- the reaction CH3C(CH)C(CH2)CH2* → CH3C(C)C(CH2)CH2* + H* on Al-terminated RuAl(100): rev-vdW-DF2 (remark: this method missed its lab check) activation energy (E_a) relative to the adsorbed reactant state 1.49 eV